Computed values

Crystal & Symmetry & System & Method & Strain energy [meV/atom] & Applied uniaxial stress (σ > 0 for tension) [GPa] \\
\hline
GaAlN$_{2}$ & No. 123 & +1.5% uniaxial strain along [100] & PET-MAD-S 1.6+D3(BJ) (machine-learned potential) & 2.851 & 6.856 \\